Calculated properties

We ran evGW0@r²SCAN on orthorhombic bromine [Cmce] and found that its calculated smallest direct gap is 3.745 eV. When tetragonal magnesium lead phosphide (MgPbP2) [I-42d] (under uniaxial strain of +1.6% in the [001] direction) is calculated with PBEsol, the mean electron mass is 0.06 m_e. We ran MACE-MPA-0 (machine-learned potential) on Ga5P2As2Sb [C2] and found that its shear modulus (Hill average) is 37.18 GPa, its Young's modulus (Hill average) is 94.23 GPa, its Poisson's ratio (Hill average) is 0.267, its Vickers hardness (empirical estimate) is 5.614 GPa, its longitudinal speed of sound in a polycrystal is 4.925 km/s and its transverse speed of sound in a polycrystal is 2.776 km/s. We ran PET-OMat-S (machine-learned potential) on monoclinic Tl2GeBr3Cl2I [Cm] and found that its bulk modulus is 9 GPa. When monoclinic Ti2Sn3S5Se5 [Cm] (+4.5% (001) biaxial strain) is calculated with r²SCAN+D3(BJ), the lattice constant a is 33.17 Å, the lattice constant b is 3.808 Å, the lattice constant c is 5.800 Å, the density is 4.566 g/cm³, the mean distance to the nearest neighbour is 2.559 Å and the shortest distance from Ti to its first shell of neighbours is 2.335 Å. We ran r2SCAN on cubic aluminum lead tantalum oxide (AlPb2TaO6) [Fm-3m] and found that its mean electron mass is 0.28 m_e. When tetragonal cesium sodium niobium oxide (CsNa2NbO4) [I-42m] is calculated with optB88-vdW (remark: doubtful), the hole mass (harmonic mean over directions) is 2.381 m_e. We ran HSE06 on ZnAc2O4 [I4/mmm] (+1% biaxial strain in the (001) plane) and found that its volume is 15.0 Å³/atom. When tetragonal intermetallic DyCuPb [P4/nmm] is calculated with r2SCAN, the density of states within about 0.4 eV of the Fermi level is 1.317 states/eV per atom, the spin polarisation near the Fermi level is -61.30 %, the largest spin moment on one atom is 4.814 μB and the energy relative to the F-43m order is 323.0 meV/atom. We ran HSE06 on LaO2 [C2/m] and found that its calculated band gap is 5.35 eV. When anti-CdI2-type dititanium oxide (+6.75% shear, axes [0001] and [1-100]) is calculated with HSE06, the calculated band gap is 0.00 eV. We ran B3LYP on hexagonal TiSiC2 [P63mc] (cell parameters taken from HfSiC2) and found that its calculated smallest direct gap is 2.504 eV. We ran PBEsol on monoclinic intermetallic NiFe8Pt3 [P2/m] and found that its longitudinal speed of sound in a polycrystal is 4.907 km/s, its transverse speed of sound in a polycrystal is 2.475 km/s and its elastic Debye temperature is 357.8 K. We ran r2SCAN on tetragonal zirconium titanium silicide (ZrTiSi) [P4/nmm] and found that its lattice constant a is 3.827 Å, its lattice constant c is 7.334 Å, its density is 5.169 g/cm³ and its mean distance to the nearest neighbour is 2.618 Å. We ran PET-MAD-S 1.6+D3(BJ) (machine-learned potential) on CsNa2NbSe4 [I-42m] and found that its energy of formation is -1.23 eV/atom. When monoclinic SrGe2I6 [C2/m] (+2% biaxial strain in (001), no Poisson relaxation) is calculated with GW (G₀W₀@r²SCAN), the calculated smallest direct gap is 3.562 eV.